When RuCrTiN3 [P3m1, no. 156] (pressure: 6 GPa) is calculated with PBEsol, the mean density of states in a window of roughly ±0.2 eV centred on EF is 0.245 states/eV per atom, the spin polarisation of the electronic states near the Fermi level is 23.23 % and the highest spin magnetic moment among all atomic sites is 2.588 Bohr magnetons.
We ran PBEsol on RuCoNiSi6 [I4mm] and found that its mean density of states in a window of roughly ±0.2 eV centred on EF is 0.394 states/eV per atom.
When Zr2Si3C3Sn2 [P3m1, no. 156] (in the Ge2Si3C3Sn2 lattice) is calculated with LDA, the mean density of states in a window of roughly ±0.2 eV centred on EF is 0.496 states/eV per atom.
We ran PW91 on VTaS5 [I4mm, no. 107] (pressure: 0.5 GPa) and found that its mean density of states in a window of roughly ±0.2 eV centred on EF is 0.592 states/eV per atom.
When HgAg2Sr [Cmcm, no. 63] is calculated with r2SCAN+SOC, the mean density of states in a window of roughly ±0.2 eV centred on EF is 0.401 states/eV per atom.
We ran PBE on D022 Al3Mo (+1.6% axial strain in the [110] direction) and found that its mean density of states in a window of roughly ±0.2 eV centred on EF is 0.817 states/eV per atom, its mean magnitude of the group velocity on the Fermi surface is 2.813 10⁵ m/s, its energy relative to the unstrained structure is 3.239 meV per atom and its uniaxial tensile stress (negative in compression) is 4.050 GPa.
When HfZr2TiN4 [Pmm2] (+2% uniaxial strain along [100], other dimensions held) is calculated with PBE, the mean density of states in a window of roughly ±0.2 eV centred on EF is 0.294 states/eV per atom, the energy relative to the unstrained structure is 6.408 meV per atom and the uniaxial tensile stress (negative in compression) is 9.003 GPa.
When WHfCN [P4/mmm, no. 123] (in the HfNbCN lattice) is calculated with PBEsol, the mean density of states in a window of roughly ±0.2 eV centred on EF is 0.425 states/eV per atom and the mean magnitude of the group velocity on the Fermi surface is 7.104 10⁵ m/s.
We ran AM05 on Sn2NiCu3Ag2 [R3m, no. 160] (pressure: 3 GPa) and found that its mean density of states in a window of roughly ±0.2 eV centred on EF is 0.337 states/eV per atom.
We ran PBEsol on NiVF [R3m, no. 160] (-2.25% (0001) biaxial strain, out-of-plane dimension fixed) and found that its mean density of states in a window of roughly ±0.2 eV centred on EF is 0.840 states/eV per atom, its mean magnitude of the group velocity on the Fermi surface is 2.983 10⁵ m/s, its energy relative to the unstrained structure is 12.38 meV per atom and its direction-averaged in-plane stress σip (positive for tension) is -9.532 GPa.
We ran r2SCAN+SOC on LiMgSn [P63/mmc] and found that its mean density of states in a window of roughly ±0.2 eV centred on EF is 0.335 states/eV per atom.
When SnGeSi [P3m1, no. 156] (-3% axial strain in the [11-20] direction) is calculated with PBE+D3(BJ), the mean density of states in a window of roughly ±0.2 eV centred on EF is 0.049 states/eV per atom, the energy relative to the unstrained structure is 6.987 meV per atom and the uniaxial tensile stress (negative in compression) is -2.886 GPa.
We ran r2SCAN on hcp lanthanum [P63/mmc, no. 194] (initial structure: hcp) and found that its mean density of states in a window of roughly ±0.2 eV centred on EF is 1.911 states/eV per atom and its mean magnitude of the group velocity on the Fermi surface is 3.551 10⁵ m/s.
We ran r2SCAN on molybdenum mononitride [P63/mmc, no. 194] ((0001) plane strained biaxially by -0.8%) and found that its mean density of states in a window of roughly ±0.2 eV centred on EF is 0.345 states/eV per atom, its energy relative to the unstrained structure is 2.878 meV per atom and its direction-averaged in-plane stress σip (positive for tension) is -5.963 GPa.
We ran optB88-vdW on Bi2MnNbBa [I-4m2, no. 119] and found that its mean density of states in a window of roughly ±0.2 eV centred on EF is 0.520 states/eV per atom, its spin polarisation of the electronic states near the Fermi level is -42.39 % and its highest spin magnetic moment among all atomic sites is 3.099 Bohr magnetons.
We ran PBEsol on V4P2O [P-6m2, no. 187] and found that its mean density of states in a window of roughly ±0.2 eV centred on EF is 1.186 states/eV per atom.